Calculated properties

| Compound | System | Functional | Remark | Result |
|---|---|---|---|---|
| gas-phase dissociation GaCl(OEt)⁺ → GaCl⁺ + OEt | - | ωB97M-V//ωB97X-D3(BJ) | not checked against measurements; a structure keeps a stray imaginary mode | energy of dissociation at 0 K 3.72 eV |
| bare Ir(111) | surface Ir atom (bonded to H and 9 Ir; level with the adsorbate-free surface's top heavy atom; one of 2 alike) beside reacted SiH3(NMe2) (split into C2H6NSi (on Ir) and 3 × H (on Ir)), coverage 0.98 per nm² | r2SCAN on r2SCAN+rVV10 geometries | other products may be lower | ground-state Bader charge of Ir -0.04 e; Bader charge on core-ionised Ir, counting the hole's positive charge -0.19 e |
| the reaction TiF2* → TiF* + F* on Si-terminated C54-TiSi2(111) | - | rev-vdW-DF2 | - | Ti-F bond length in the transition state (breaking bond) 2.78 Å; modulus of the imaginary harmonic frequency of the transition structure on a rigid slab 57 cm-1; q_ads(TS), net Bader charge -0.08 e; ΔE_ZPE‡ for the forward reaction -0.01 eV |
| bare Ru(0001) slab | reaction Ru(EtCp)(dmpd) → C14H19Ru* + H* (by C-H scission; Ru(EtCp)(dmpd) = (2,4-dimethylpentadienyl)(ethylcyclopentadienyl)ruthenium), 1.01 nm² supercell | r2SCAN+rVV10 | not checked against measurements | E(adsorbed products) − E(separated reactants), with the surface annealed -2.55 eV |
| LiNbO3-type lithium tantalate | Niᵢ, at the chemical-potential limit giving the lowest formation energy, Δμ(Ni) = 0 eV (elemental reference) | r2SCAN with HSE06 band edges | a lower state may be missing; not checked against measurements | formation energy (charge +4, Fermi level at VBM) -8.83 eV; formation energy (charge +3, Fermi level at VBM) -7.07 eV; formation energy (charge +2, Fermi level at VBM) -5.25 eV; formation energy (charge +1, Fermi level at VBM) -0.90 eV; formation energy (charge 0, Fermi level at VBM) 3.26 eV; E_form (E_F at midgap) 0.18 eV |
| transition state for the gas-phase protolysis reaction HfCl₄ + H₂O₂ → Hf(OOH)Cl₃ + HCl | singlet pathway | ωB97X-D3(BJ) | - | H···Cl separation in the nascent bond 1.41 Å; Mayer bond order of the forming H-Cl bond 0.69 |
| V_O-2H complex in a-InGaO with In:Ga = 3:1 | - | HISS | a learned potential made the glass; not checked against measurements; in r2SCAN it would probably ionise first at some sites | standard deviation of the easiest single hop's barrier height over sites, for H hopping from metal to metal in charge state 0 0.30 eV |
| MoOCl₃···BH₃ reactant complex on the gas-phase addition pathway to MoH(BH₂O)Cl₃ | doublet spin state | r2SCAN-D4//ωB97X-D3(BJ) | not checked against measurements | enthalpy change from the free reactants at 298 K -104.4 kJ mol⁻¹ |
| NH₃-assisted hydrolysis of the Si–N bond in the silicon nitride cluster model Si(NHSiH₃)₂(OH)-NHSiH₃ in aqueous solution | 3 additional explicit water molecules, 1 M etchant, associative mechanism | PBE0-D3(BJ)/SMD//B3LYP-D4 | this method missed its lab check; in ωB97M-V/SMD it lies below a neighboring minimum, so is no barrier from that side | ΔG(TS4) vs. separated reactants (Si–N cleavage, 25 °C) 38.6 kJ mol⁻¹ |
| dissociative ionization of gas-phase LuCl₂ by electron impact to give LuCl⁺ + Cl + 2e⁻ | - | ωB97M-V//ωB97X-D3(BJ) | not checked against measurements | thermodynamic threshold energy at 0 K 11.57 eV |
| bare Pt(111) slab | MoCl5 adsorbed on a full inhibitor layer of aniline (bound by aniline → aniline*; 1.8 per nm²), 1.67 nm² supercell | optB88-vdW//r2SCAN+rVV10 | not checked against measurements | molecular adsorption energy, E(surface + molecule) − E(surface) − E(molecule) -2.27 eV |
| hexafluoroacetylacetone (enol) adsorbed on bare anatase TiO2(101) | coverage 0.86 per nm², reacted: split into C5HO2F6 (on Ti) and H (on O), 1 O-H bond opened | RPBE-D3//r2SCAN+rVV10 | not checked against measurements; other products may be lower | E_ads for reactive adsorption from the gas phase (negative if exothermic) -0.96 eV |
| GeH₄ on am-HfO₂ with a surface OH concentration of 6.7×10¹⁴ cm⁻² | molecular adsorption, coverage 0.84 nm⁻² | r2SCAN+rVV10 | one small patch, and a learned potential made the glass | shortest H-Hf bond length between adsorbate and surface 2.59 Å; largest change in Ge-H bond length on adsorption 0.007 Å |
| MgCl₂ (101̄4) | reaction Mg(TMEDA)* + 2 Cl* → Mg vacancy + MgCl2(TMEDA)(g) (TMEDA = tetramethylethylenediamine) at a top Mg atom (originally bonded to 5 Cl), 1.56 nm² surface cell | ωB97M-V//r2SCAN+rVV10 | not checked against measurements | desorption energy of the volatile etch product 2.79 eV |
| monoclinic P21/c ZrO₂ co-doped with La (6.25%) and Nb (6.25%) on the cation sublattice | relaxed lattice parameters and positions (zero stress), one Zr₂₈La₂Nb₂O₆₄ SQS, no configurational averaging | HSE06 on r2SCAN+rVV10 geometries | not checked against measurements | relative energy with respect to the ferroelectric Pca2_1 phase -40.3 meV per formula unit |
| amorphous InGaZnO₄ | O atom (bonded to 1 In and 2 Ga; to 1 In, 2 Ga and 1 Zn without the defect; 2.51 Å from the defect) at an O vacancy (charge +2; the missing O was bonded to 2 In and 1 Ga; nearest metals In at 2.3 Å, Ga at 2.9 Å, In at 3.0 Å, Ga at 3.7 Å and Ga at 3.8 Å) | r²SCAN | such values missed their lab check; a learned potential made the glass | nuclear quadrupole coupling constant C_Q of ¹⁷O 5.42 MHz; EFG tensor asymmetry 0.50 |